With DFT-PBEsol, we obtain for HfRh₄Zn₂Si [#123] a lowest optical phonon at the zone centre (negative if imaginary) of 105.9 cm⁻¹.
With SevenNet-0 (machine-learned potential), we obtain for CaSb₂O₄ [#139] a lowest optical phonon at the zone centre (negative if imaginary) of -222.9 cm⁻¹.
Calculations on Cs₂Li₂HfS₄ [#21] with PET-MAD-S 1.6 (machine-learned potential) yield a lowest optical phonon at the zone centre (negative if imaginary) of 25.09 cm⁻¹.
With SevenNet-l3i5 (machine-learned potential), we obtain for TiWMn₄ [#216] a lowest optical phonon at the zone centre (negative if imaginary) of 83.12 cm⁻¹.
With DFT-PBEsol, we obtain for RbNaMoF₆ [#149] a lowest optical phonon at the zone centre (negative if imaginary) of 56.73 cm⁻¹.
With SevenNet-l3i5 (machine-learned potential), we obtain for Pb₂NbSnO₆ [#123] a lowest optical phonon at the zone centre (negative if imaginary) of -67.02 cm⁻¹.
With EAM (force field), we obtain for Pt₃Ag₇ [#38] a lowest optical phonon at the zone centre (negative if imaginary) of 63.53 cm⁻¹.
With PET-OMat-S (machine-learned potential), we obtain for VRuMn₂ [#123] (remark: not the ground state) a lowest optical phonon at the zone centre (negative if imaginary) of 157.2 cm⁻¹.